DFT results

LiCrV(PO4)2(OH)2 in P1 | r²SCAN+U | computed smallest valence-to-conduction band separation at the same k-point: 1.15 eV
TaWAl6 in P4/mmm | r2SCAN meta-GGA | elastic constant C11: 231 GPa | elastic constant C12: 144 GPa | elastic constant C13: 76.4 GPa | elastic constant C33: 300 GPa | elastic constant C44: 115 GPa | elastic constant C66: 150 GPa
RbNi2F6 in Fd-3m | r²SCAN+U | ηQ(F): 0.33
La2AuSe in Cmcm | r²SCAN+rVV10 | real permittivity ε′ at 633 nm: -3.4 | ε2 at 633 nm: 6.1